diamond cubic Si in Fd-3m, C on Si's site next to interstitial N, charge -1, Cs symmetry, local vibrational mode: the 2nd highest of 5 by RPBE at r²SCAN's lattice -> vibrational wavenumber in the harmonic approximation using a cell with 64 sites and a single k point 717 1/cm
low quartz (SiO₂), V_{Si}–Hᵢ complex, charge -1, C1 symmetry, local vibrational mode: the 2nd highest of 3, in a phonon gap by r2SCAN (remark: its lab check passed, but had no case like this; may depend on the cell's size and k-points) -> ω_harm 1022 1/cm